First-principles data

monoclinic (P21/c) HfO2 with Ba on 9.38% of the cation sites and compensating vacancies on 4.69% of the O sites, stress-free, one quasi-random Hf29Ba3O61 cell | HSE06 on r2SCAN+rVV10 geometries (remark: not checked against measurements; a more distorted form of the stress-free polar phase is lower) | highest filled level relative to the polar Pca21 phase's (aligned at the anions) -0.01 eV | lowest empty level relative to the polar Pca21 phase's (aligned at the anions) -0.17 eV
reaction SiH3Cl* → SiH2Cl* + H* on Si-terminated ZrSi2(021) (axes c < a < b) | harmonic transition-state theory on r2SCAN+rVV10//rev-vdW-DF2 (remark: the same calculation in rev-vdW-DF2 missed its lab check on barriers; DFT didn't follow the whole path) | log10 of the forward rate constant in s⁻¹ (200 °C) 9.4 | log10 of the forward rate constant in s⁻¹ (300 °C) 9.9 | log10 of the forward rate constant in s⁻¹ (400 °C) 10.2 | log10 of the backward rate constant in s⁻¹ (300 °C, per site at unit coverages) -2.0 | log10 of the reaction probability per collision from the gas (300 °C) -1.9
amorphous In-Ga-Zn oxide (In:Ga:Zn = 5:1:3), metal atom (of those within 4 Å) whose 1s level changes most at an O vacancy (charge +2) | LAK ΔSCF on r2SCAN geometries (remark: not checked against measurements; a learned potential made the glass; without the cell's charged background, about 0.2 eV higher per unit of positive charge; most sites include a lasting rearrangement of the glass) | core-level Zn 2p binding-energy shift (relative to its element's mean in the defect-free film, mean over 6 sites where that is Zn) 0.68 eV | core-level Zn 2p binding-energy shift (relative to its element's mean in the defect-free film, lowest of 6 sites where that is Zn) -0.15 eV | core-level Zn 2p binding-energy shift (relative to its element's mean in the defect-free film, highest of 6 sites where that is Zn) 1.22 eV
a-InZnO (In:Zn = 1:2), O atom (bonded to 2 In and 2 Zn; to 2 In and 1 Zn without the defect; 3.69 Å from the defect) at an O vacancy (charge 0; the missing O was bonded to 4 In; nearest metals In at 1.7 Å, In at 1.8 Å, In at 2.5 Å, Zn at 2.9 Å and In at 2.9 Å) | LAK on r2SCAN geometries (remark: such values missed their lab check; a learned potential made the glass; includes a lasting rearrangement of the glass) | quadrupole coupling C_Q of ¹⁷O 3.89 MHz
gas-phase dissociative ionization e⁻ + SiMe(NH2)3 → SiMe(NH2)2 + NH2⁺ + 2 e⁻ | PBE0-D3(BJ)//ωB97X-D3(BJ) (remark: not checked against measurements) | thermochemical threshold energy at 0 K 15.66 eV
hafnium dioxide (HfO2), Hf PKA, monoclinic baddeleyite structure, axes a < b < c, β = 99°, bonded to 7 O, 192-atom cell at 0 K, kicked about 3° off [100], 33° from pointing at a bonded neighbour, on a line that passes 1.1 Å from the O atom 1.7 Å ahead, one trajectory after a recoil of 14.3 eV | PBEsol on r2SCAN geometries (remark: not checked against measurements) | energy stored in the relaxed damage 2.77 eV
hydrogenated amorphous silicon carbonitride (SiCN:H) with 21% H (modelled as Si46N32C26H28), reaction Si-C + H2O → Si-OH + H-C of one molecule with one Si-C bond, at one 1.91 Å bond picked for a low product, with the attacked Si bonded to 2 N and 2 C, and the leaving C to 1 H and 3 Si at angles of 84°, 114° and 122° to the bond, before the molecule comes | r2SCAN+rVV10 (remark: the glass is a bond-switching model) | Bader charge of the attacked Si 2.94 e | Bader charge of the leaving C -2.09 e
the reaction Co(CO)3(NO)* → Co(CO)2(NO)* + CO* on Si-terminated CoSi2(111) | rev-vdW-DF2 (remark: the saddle is mainly another motion than the bond's breaking; a reactant or product has no intact minimum) | Co-C distance in the transition state (breaking bond) 1.90 Å | magnitude of the transition state's imaginary frequency (rigid slab) 54 cm-1 | net Bader charge on the adsorbate in the transition state -0.32 e | zero-point correction to the forward barrier -0.04 eV
interstitial O in a stack of amorphous Al2O3 sandwiched between Mo(110) electrodes, with an excess of 6.2 O per nm², d = 1.4 Å from the electrode's outermost plane, interface 1, 8.9×10¹³ cm^-2 | r²SCAN (remark: one site in one model; the defect moves or rebonds away from this site) | number of Bader electrons that the electrode gains from the defect -1.00 | length of the O atom's shortest bond, to Al 1.82 Å | Bader charge of the O atom -1.37 e
transition state of the gas-phase silylation MoO2(acac)2 + SiH4 → MoO2(SiH3)(acac) + Hacac, singlet path; Hacac: acetylacetone (enol), acac: acetylacetonate | ωB97X-V | magnitude of the imaginary frequency 1351 cm-1 | Mo-H distance (additional bond between the two reactants) 2.07 Å | Mo-H Mayer bond order (additional bond between the two reactants) 0.25 | total Hirshfeld charge on the first reactant's atoms -0.04 e
cluster of 3 In atoms on α-cristobalite SiO2(101) with 4.9 surface F per nm², unreacted with the surface | r2SCAN+rVV10 (remark: this method missed its lab check; rests on an intact structure that is metastable against reacting with the surface; the flat form isn't level) | energy of the heaped or upright form less the flat-lying form -0.03 eV
the aqueous cleavage of the Ge-O bond of Ge(OH)2F-OSiH3 (a cluster model of SiGe's oxide) by acid hydrolysis with H3O⁺, 3 further explicit waters, etchant at 1 mol/L, associative path | B3LYP-D4/C-PCM (remark: this method missed its lab check; probably too high, as the hydronium must stay beside the bond) | Gibbs energy rise at 25 °C (between the two points that set ωB97M-V's barrier) 49.2 kJ/mol
Ir (Fm-3m), (5 -1 1) surface, unreconstructed, vicinal to (100) | r2SCAN+rVV10 on rescaled PBEsol geometries (remark: not checked against measurements) | work function 5.48 eV
diffusion of the Co vacancy along the coincidence interface of B20 CoSi(001) with two sheets of graphene, matched at 4:15 surface cells, rotated by 15°, graphene strained by 0.8% and -3% | rev-vdW-DF2 (remark: the same calculation in r2SCAN missed its lab check; an idealized interface; not relaxed in its magnetic state; the saddle's electronic state is unsure; the interface was relaxed in a higher electronic state) | migration barrier in the easiest direction minus the bulk's -0.84 eV | migration barrier in the easiest direction minus the bulk's, plus the segregation energy -1.38 eV
β-Si3N4(0001) with NH2 and NH coverages of 6.0 and 6.0 nm⁻², band of the antisymmetric N-H stretch of weakly hydrogen-bonded NH2 bonded to Si (7 modes per cell) at the reacting site before the step N-H* + MoF6 → N-MoF5* + HF, 1.5 nm² supercell | rev-vdW-DF2 (remark: not checked against measurements) | infrared intensity (per cell, field normal to the surface) 25 km/mol
reaction Ru(acac)2(CO)2* → Ru(CH3C(O)CHC(CH2)O)(acac)(CO)2* + H* on Ru(0001) precovered with 1.3 acac per nm², 1.59 nm² cell, acac: acetylacetonate | optB88-vdW//rev-vdW-DF2 (remark: the same calculation in rev-vdW-DF2 missed its lab check on clean surfaces' barriers; the barrier may be too high, as the path starts above the reactants' lowest state) | activation barrier from the adsorbed reactant 0.57 eV | energy of the transition state less that on the clean surface, both relative to the gas 0.31 eV